Computed values

formula; symmetry; theory; formation energy [eV/atom]
InGaSb₂; No. 156; DFT (PBEsol); -0.07
GdFe₄Ga₈; No. 139; PBE+U; -0.27
Be₄ReGa; No. 216; DFT (PBEsol); -0.05
LiPt₃B; No. 191; PET-OMat-S (machine-learned potential); -0.50